Simulation summary

formula  symmetry  case  method  remark  result
alpha-cristobalite SiO2 (101) surface carrying 4.9 × 10¹⁴ single silanols/cm²  -  gain peak (mostly the rock of CH3 bonded to N; the higher in wavenumber of 2 such) in the infrared difference spectrum (after less before, reacting groups only, field normal to the surface, 20 cm-1 line width) of the step O-SiMe3* + Sn(NMe2)4 → O-Sn(NMe2)3* + SiMe3(NMe2) (earlier: SiMe3(NMe2) binds at O-H and loses NMe2 as HNMe2), cell area 1.6 nm²  r2SCAN+rVV10  not checked against measurements; the product may have lower forms  ΔIIR gained per cell (equal-height single line) 24 km/mol
I-covered Si(111) at 11.7 I atoms/nm², starting from the clean (2×2) reconstruction with adatoms and rest atoms  -  1.53 nm² surface cell  HSE06//r2SCAN+rVV10  a rebuilt layer, which a real surface needn't reach; r2SCAN+rVV10 missed its lab check on level shifts  vacuum level shift relative to the unmodified surface, referenced to the electrostatic potential deep in the slab 1.08 eV
amorphous In-Ga-Zn oxide (In:Ga:Zn = 10:1:1)  -  O atom (bonded to 3 In and 1 Zn; 2.76 Å from the defect) at an O vacancy holding one H (charge -1; as H on metal; the missing O was bonded to 4 In; nearest metals In at 2.0 Å, In at 2.0 Å, In at 2.5 Å, In at 2.5 Å and Zn at 3.4 Å)  HSE06 on r2SCAN geometries  such values missed their lab check; a learned potential made the glass; it may ionize in a larger cell; metals trap two of the electrons, and in HSE06 such forms are almost never as stable as charge +1  C_Q (e²qQ/h) of ¹⁷O -2.95 MHz
the reaction CH2C(C)CH* → CH2CC* + CH* on Al-terminated D023-ZrAl3(110)  -  -  harmonic transition-state theory on rev-vdW-DF2  this method missed its lab check on barriers  log10 of the rate constant of the forward reaction in s⁻¹ at 200 °C -2.4; log10 of the rate constant of the forward reaction in s⁻¹ at 300 °C 0.5; log10 of the rate constant of the forward reaction in s⁻¹ at 400 °C 2.6; log₁₀(k_−1/s⁻¹), reverse step, per site with θ = 1 for each reacting adsorbate, T = 300 °C 3.3
[Ce(C6H5O3)(H2O)6]2+ cation in aqueous media  -  dodecahedral, doublet, ligand bound by 1 carbonyl O and 1 phenolic O; ligand, in any protonation state: maltolate  B3LYP-D4/C-PCM with no outer waters  -  harmonic wavenumber of the highest-frequency mode 3839 1/cm
non-crystalline In-Ga oxide of metal composition In:Ga = 1:2  -  O atom (bonded to 3 Ga at 1.85 to 2.02 Å), no defects, quench #7  r2SCAN with semicore states  such values missed their lab check; a learned potential made the glass  C_Q (e²qQ/h) of ¹⁷O 6.21 MHz
gaseous InCl2(OH2)  -  name: aquadichloroindium  G0W0@ωB97X-D3(BJ)//ωB97X-D3(BJ)  not checked against measurements  EB of occupied level 7 (numbered from the HOMO, degenerate levels grouped) 13.0 eV; EB of occupied level 8 (numbered from the HOMO, degenerate levels grouped) 13.5 eV; EB of occupied level 9 (numbered from the HOMO, degenerate levels grouped) 15.1 eV; EB of occupied level 10 (numbered from the HOMO, degenerate levels grouped) 16.7 eV; EB of occupied level 11 (numbered from the HOMO, degenerate levels grouped) 20.5 eV; EB of occupied level 12 (numbered from the HOMO, degenerate levels grouped) 23.9 eV
wurtzite aluminium nitride  -  Os incorporated on the Al sublattice, charge 0, spin 1/2, about Cs symmetry, nucleus: N with 3 Al at 1.85 to 1.88 Å and 1 Os at 2.04 Å, 2.04 Å from the atom with the most spin, mean of 2 alike  DD-PBE0 on HSE06 geometries  -  isotropic part of the nitrogen-14 hyperfine tensor 4.17 MHz; ¹⁴N anisotropic hyperfine constant b (A∥ = a + 2b) 4.30 MHz; CQ(¹⁴N) 1.89 MHz; Voronoi atomic spin population ρ 0.079 electrons
Re_Hf-doped HfS2 (P-3m1) at 11.1% site fraction, 1.7×10²¹ Re/cm³  -  neutral dopants periodically arranged in the layered bulk, cell fixed to the undoped r2SCAN+rVV10 one, spin-orbit interaction omitted  HSE06 on r2SCAN+rVV10 geometries  not checked against measurements  shift of the valence band maximum on doping, referenced to the host atomic cores 0.001 eV; spectral weight retained by the valence band edge 99 %; rhenium character of the valence band edge 0.3 %; difference in valence band edge energy between spin channels (minority minus majority) 0.045 eV; change in CBM energy due to doping, with the host atom cores as reference 0.002 eV; retained spectral weight at the conduction band minimum (CBM) 76 %
a-HfSiO4  -  reaction Hf-O + CH3OH → Hf-OCH3 + H-O of one molecule with one Hf-O bond, for one 1.87 Å Hf–O bond selected for low product energy, attacked Hf coordinated by 6 O, leaving O by 2 Hf, Hf–O–Hf angle 149°  r2SCAN+rVV10  a learned potential made the glass; other bonds change too  zero-point energy correction to the pre-reaction complex energy (relative to the free gas and the empty glass) 0.14 eV
corundum (aluminum(III) oxide)  -  Tc incorporated on the Al sublattice, charge -1, spin 1/2, about C3 symmetry, nucleus: Al with 6 O at 1.87 to 1.98 Å, 2.65 Å from the atom with the most spin  PBEsol on HSE06 geometries  the isotropic part lacks core polarization  ²⁷Al isotropic hyperfine coupling constant -2.66 MHz; ²⁷Al dipolar hyperfine coupling b (A∥ = a_iso + 2b) 1.23 MHz
bare Cu(111)  -  C atom (bonded to 3 H and O; one of 4 alike) of intact adsorbed Ge(OMe)4, coverage 1.14 per nm²  r2SCAN ΔSCF on r2SCAN+rVV10 geometries  its lab check passed, but had no case like this; at best metastable, as a reacted form is lower; the hole is probably overscreened in this small cell; a charge-transfer final state, so the main line may lie higher  C 1s core-level binding energy (CLBE, Fermi-level reference, aligned to one measured peak) 286.11 eV
Sn at the Σ5 (001) twist grain boundary in fcc Ir  -  one solute atom per 0.74 nm²  RPBE  only its sign in r2SCAN was checked against measurements  free-surface minus interface segregation energy per solute atom (Rice-Wang, negative = embrittling), with the solute at its as-cleaved surface site -1.50 eV
Pca2₁ ZrO2 with 12.5% Ce on the cation sites  -  -2% biaxially strained (001) film, disorder represented by a single Zr28Ce4O64 SQS, concerted polarization flip via Pbcm as the oxygens pass between cations from one side of their plane to the other  r2SCAN+rVV10  -  mean displacement of the anion sublattice relative to the cation sublattice 0.753 Å; path-averaged effective charge of an anion -1.98 e
F⁻ attack on a Si(OH)2F-OSiH3 cluster representing SiO2 with Si–O bond rupture in aqueous medium  -  2 extra explicit H2O, [etchant] = 1 M, associative pathway  LC-ωPBE-D3(BJ)/SMD//B3LYP-D4  this method missed its lab check  overall free-energy barrier ΔG‡ (25 °C, largest climb from the reactants or any earlier minimum) 56.6 kJ/mol; log10 of the pseudo-first-order Eyring rate constant per bond in s⁻¹ at 25 °C and 1 mol/L etchant 2.9
hafnium(III) nitride (HfN)  No. 225  free-standing (111) nanofilm (thickness 2.99 nm), thickness 23 atomic layers, two Hf-terminated surfaces, T = 300 K, I ∥ [1-21]  PBEsol on rescaled r2SCAN geometries  not checked against measurements; a slightly lower magnetic state may exist  ballistic electrical conductance per unit width with a rigid -0.2 eV shift of the Fermi level 26.0 G₀/nm; ballistic electrical conductance per unit width with a rigid -0.1 eV shift of the Fermi level 26.8 G₀/nm; ballistic electrical conductance per unit width with a rigid +0.1 eV shift of the Fermi level 27.3 G₀/nm; ballistic electrical conductance per unit width with a rigid +0.2 eV shift of the Fermi level 28.1 G₀/nm